{"compound": "rhombohedral Cd1 O3 S1", "space_group": "R-3", "method": "DFT-r2SCAN", "elastic constant C15 [GPa]": 2.2}
{"compound": "monoclinic C2H8Co3O10S2", "space_group": "P2_1/c", "method": "r2SCAN+rVV10", "elastic constant C44 [GPa]": 30.7, "elastic constant C55 [GPa]": 40.0, "elastic constant C66 [GPa]": 21.6, "elastic constant C15 [GPa]": 20.1, "elastic constant C25 [GPa]": 5.4, "elastic constant C35 [GPa]": 22.1}
{"compound": "orthorhombic Ba1 Ga2 Ir2", "space_group": "Fddd", "method": "DFT-r2SCAN", "elastic constant C44 [GPa]": 45.4, "elastic constant C55 [GPa]": 42.8, "elastic constant C66 [GPa]": 31.9}
{"compound": "C20H24N2O6S2", "space_group": "P-1", "method": "r2SCAN+rVV10", "elastic constant C11 [GPa]": 22.1, "elastic constant C12 [GPa]": 11.0, "elastic constant C13 [GPa]": 8.3, "elastic constant C22 [GPa]": 22.4, "elastic constant C23 [GPa]": 8.8, "elastic constant C33 [GPa]": 23.3}
{"compound": "trigonal Rb2GeF6", "method": "DFT-r2SCAN", "elastic constant C11 [GPa]": 59.9, "elastic constant C12 [GPa]": 22.7, "elastic constant C13 [GPa]": 16.9, "elastic constant C33 [GPa]": 44.2, "elastic constant C44 [GPa]": 13.3, "elastic constant C14 [GPa]": -4.6}
{"compound": "Ba2CoO4", "space_group": "P21/c", "method": "r2SCAN+U", "elastic constant C11 [GPa]": 85.8, "elastic constant C12 [GPa]": 43.7, "elastic constant C13 [GPa]": 41.6, "elastic constant C22 [GPa]": 149, "elastic constant C23 [GPa]": 48.0, "elastic constant C33 [GPa]": 109}
{"compound": "tetragonal Ta", "space_group": "P-42_1m", "method": "DFT-r2SCAN", "elastic constant C11 [GPa]": 314, "elastic constant C12 [GPa]": 142, "elastic constant C13 [GPa]": 152, "elastic constant C33 [GPa]": 321, "elastic constant C44 [GPa]": 47.9, "elastic constant C66 [GPa]": 75.7}
{"compound": "orthorhombic Al2 Sr1 Te4", "space_group": "Cccm", "method": "r2SCAN+rVV10", "elastic constant C44 [GPa]": 10.1, "elastic constant C55 [GPa]": 18.7, "elastic constant C66 [GPa]": 22.0}
{"compound": "triclinic C18H17NO", "space_group": "P-1", "method": "r2SCAN+rVV10", "elastic constant C44 [GPa]": 4.5, "elastic constant C55 [GPa]": 2.7, "elastic constant C66 [GPa]": 8.5, "elastic constant C14 [GPa]": -0.2, "elastic constant C15 [GPa]": 1.5, "elastic constant C16 [GPa]": 0.6}
{"compound": "rhombohedral Nb2 O12 Sr3 Zr2", "space_group": "R-3m", "method": "DFT-r2SCAN", "elastic constant C11 [GPa]": 302, "elastic constant C12 [GPa]": 113, "elastic constant C13 [GPa]": 128, "elastic constant C33 [GPa]": 280, "elastic constant C44 [GPa]": 124, "elastic constant C14 [GPa]": 31.9}
{"compound": "C8H9NOS", "space_group": "P-1", "method": "r2SCAN+rVV10", "elastic constant C11 [GPa]": 17.4, "elastic constant C12 [GPa]": 8.2, "elastic constant C13 [GPa]": 6.7, "elastic constant C22 [GPa]": 17.8, "elastic constant C23 [GPa]": 11.4, "elastic constant C33 [GPa]": 24.6}
{"compound": "C5H4AgF3N2O3S", "space_group": "C2/c", "method": "r2SCAN+rVV10", "elastic constant C11 [GPa]": 17.1, "elastic constant C12 [GPa]": 11.0, "elastic constant C13 [GPa]": 8.3, "elastic constant C22 [GPa]": 23.9, "elastic constant C23 [GPa]": 15.6, "elastic constant C33 [GPa]": 29.6}